First-principles data

Within G₀W₀@HSE06, MnWO4 [P2/c] (start: HSE06) is found to have a G₀W₀(HSE06) fundamental gap of 3.98 eV, a minimum spin-conserving direct band gap (HSE06+G0W0) of 4.09 eV, a spin splitting of the conduction band edge (HSE06+G0W0) of 0.00 eV and a VBM exchange splitting ΔEex (G₀W₀/HSE06) of 0.00 eV.
Within G₀W₀@HSE06, monoclinic Na₂MnGeO₄ [Pc] (start: HSE06) is found to have a G₀W₀(HSE06) fundamental gap of 4.86 eV, a minimum spin-conserving direct band gap (HSE06+G0W0) of 4.86 eV, a spin splitting of the conduction band edge (HSE06+G0W0) of 0.00 eV and a VBM exchange splitting ΔEex (G₀W₀/HSE06) of 0.00 eV.